At the r2SCAN level, Cr substituting for Fe in MnFe3Si4 (R3) (1 in 12) (remark: doubtful) shows a substitution energy of 0.17 eV.

According to PET-OMat-S (machine-learned potential), Al at the Si position (Al_Si) (site 4 of 4) in Ge₇Si₄Sn₃ (Imm2) (substitution level 1/8) has a substitution energy of 0.00 eV.

At the BEEF-vdW level, Mg at the Pd position (Mg_Pd) in L12 Cu₃Pd (Pm-3m) (substitution level 1/8) shows a substitution energy of 0.01 eV.

According to HSE06, Au at the Pt position (Au_Pt) (next to 8 Pt and 4 Sc) in Pd₂Pt₅Sc (C2/m) (substitution level 1/20) has a substitution energy of 0.76 eV.